First-principles data

Formula, Space group, Case, Theory, Remark, Isotropic hyperfine interaction with the ²⁹Si nucleus [MHz], Axial component b of the ²⁹Si hyperfine tensor (A∥ = a + 2b) [MHz]
4H-SiC, "P63mc, #186", "C-site N adjacent to interstitial H, 4H polytype, charge +1, spin 1/2, on the quasi-cubic site of C, about Cs symmetry, nucleus: Si with 4 C at 1.88 to 1.91 Å and 1 H at 2.00 Å, 2.0 Å from the atom with the most spin", DD-PBE0 on HSE06 geometries, this charge is never the stable one; the isotropic part lacks core polarization, -45.8, 0.41
diamond cubic Si, "Fd-3m, #227", "C at a substitutional site adjacent to interstitial C, charge 0, spin 1, about D2d symmetry, nucleus: Si with 4 Si at 2.35 to 2.36 Å, 9.24 Å from the atom with the most spin, mean of 8 alike", hybrid DFT (HSE06), the isotropic part lacks core polarization, -3.03, -0.10